Simulation summary

Sc2Ga [P6_3/mmc] was studied in r2SCAN meta-GGA, where its states at the Fermi level per eV per atom of its element (Sc 3d) equals 1.08, its states at the Fermi level per eV per atom of its element (Ga 4s) equals 0.005 and its states at the Fermi level per eV per atom of its element (Ga 4p) equals 0.14.
MgPd6In8 [R-3] was studied in r2SCAN meta-GGA, where its formation energy equals -0.6 eV per atom.
Within r2SCAN meta-GGA, V2Os3Si2 [R3m] is found to have a calculated band gap with spin-orbit coupling of 0.00 eV.
Within r2SCAN meta-GGA, Fe3Co [Cmcm] is found to have a bulk modulus of 200 GPa.
Within r2SCAN+rVV10, Cs2BH4 [P2_1/m] is found to have a permittivity at 633 nm (ε1) of -0.01 and a permittivity at 633 nm (ε2) of 0.80.
InW3O9 [P6mm] was studied in r2SCAN+U, where its volume equals 14 Å³ per atom.
Within r2SCAN meta-GGA, Pt6InSn [P4/mmm] is found to have an absorption of a small sphere in water (400 to 700 nm) of 11 μm²/μm³ and an absorption of a small sphere in water (700 to 1350 nm) of 2.3 μm²/μm³.
BaPd3Ag2 [P6/mmm] was studied in r2SCAN meta-GGA, where its quadrupole coupling size (Pd) equals 122 MHz, its highest NQR line (Pd) equals 35.0 MHz, its field gradient Vzz (Ag) equals -12.7 ×10²¹ V/m² and its field gradient's asymmetry (Ag) equals 0.00.
Within r2SCAN meta-GGA, Tl2CrTi2S6 [P-1] is found to have an electrons per atom (filled shells, Tl 6s) of 1.8, a band centre from the valence band top (filled shells, Tl 6s) of -5.47 eV, an electrons per atom (filled shells, Tl 6p) of 0.9, an electrons per atom (filled shells, Cr 3d) of 4.7, a band centre from the valence band top (filled shells, Cr 3d) of -2.85 eV and an electrons per atom (filled shells, Ti 3d) of 2.6.
Within r2SCAN meta-GGA, ScZrPd3 [C2/m] is found to have a states at the Fermi level of 0.49 per eV per atom.
Fr2U3S6 [C2/m] was studied in r2SCAN+rVV10, where its mean Bader basin volume (Fr) equals 42.1 Å³, its mean Bader basin volume (U) equals 21.1 Å³ and its mean Bader basin volume (S) equals 32.9 Å³.
K2LiInAs2 [Cmce] was studied in r2SCAN+rVV10, where its mean electron effective mass equals 0.17 electron masses.
KLa2PtO5 [P4/mbm] was studied in r2SCAN meta-GGA, where its energy above hull equals 28 meV/atom, its cohesive energy equals 5.69 eV/atom, its density equals 6.92 g/cm³ and its formation energy with spin-orbit coupling equals -2.530 eV/atom.
Zr2MoNi [P4/mmm] was studied in r2SCAN meta-GGA, where its volume equals 17 Å³ per atom.
CrPd6Pt [P4/mmm] was studied in r2SCAN meta-GGA, where its sizes of spin moments (with spin-orbit coupling, Cr) equals 3.29 μB and its sizes of spin moments (with spin-orbit coupling, Pt) equals 0.24 μB.
Mg3Zr5 [Cmmm] was studied in r2SCAN meta-GGA, where its states at the Fermi level per eV per atom of its element (Zr 4d) equals 1.33.
CuMgSi4O10 [P4/ncc] was studied in r2SCAN meta-GGA, where its volume equals 12 Å³ per atom.
Within r2SCAN shifted to the HSE06 gap, NaHf2N3 [Cmcm] is found to have a refractive index at long wavelengths of 2.49, an electronic permittivity of 6.18, a refractive index at 589 nm of 2.59, a birefringence at long wavelengths of 0.066, a birefringence at 589 nm of 0.367 and an onset of direct absorption at 1 per μm of 1.64 eV.
Within r2SCAN meta-GGA, Yb2Ge [Pnma] is found to have a nearest neighbours (Yb–Ge) of 2.93 Å.
Within r2SCAN+rVV10, Ge3As2Te6 [R3m] is found to have a mean Bader charge (Ge) of 0.35 e, a mean Bader charge (As) of 0.14 e and a mean Bader charge (Te) of -0.22 e.
Within HSE06 hybrid DFT, FrMn2F6 [Fd-3m] is found to have a sizes of the largest moments within atomic spheres (Mn) of 3.88 μB.
Within r2SCAN meta-GGA, Pd8Ag2Bi [C2/m] is found to have a unscreened plasma energy of free electrons of 3.74 eV, a least unscreened plasma energy over polarisations of 3.20 eV, a plasmonic quality −ε1/ε2 at 633 nm of 0.42, a sunlight absorbed by an opaque piece of 35 %, a daylight through a 10 nm film of 24 % and a width of hyperbolic range of 0.00 eV.
Within HSE06 hybrid DFT, RbFeBr3 [P-1] is found to have a calculated band gap of 3.9 eV.
C12H8CuN2O4 [Cc] was studied in r2SCAN+rVV10, where its mean Bader basin volume (N) equals 12.6 Å³, its mean Bader basin volume (H) equals 5.9 Å³, its mean Bader basin volume (Cu) equals 10.6 Å³, its mean Bader basin volume (C) equals 9.7 Å³ and its mean Bader basin volume (O) equals 15.7 Å³.